AgInS2(101) [I-42d]/ZrSiO4(100) [I4_1/amd] junction; r²SCAN+rVV10 with HSE06 band edges; valence band step from ZrSiO4 to AgInS2: 2.95 eV; conduction band step from ZrSiO4 to AgInS2: -2.08 eV
MgSe2(100) [Pa-3]/Ge(100) [Fd-3m] junction; r²SCAN+rVV10 with HSE06 band edges; valence band step from Ge to MgSe2: -0.899 eV; conduction band step from Ge to MgSe2: 1.10 eV